Computed values

Task: estimate the HISS result for V_O near the Al2O3/GaN(0001) interface (interface 1, GaN (0001) (Ga face)/amorphous Al2O3, d = 3.1 Å into the Al2O3, site bonded to 3 Al atoms) (remark: one site in one model; not converged with the cell's size; a lower structure may be missing; the same calculation in HSE06 missed its lab check).
Answer: Hubbard U of the defect level, U_eff, with q = +1 as the middle charge state -0.27 eV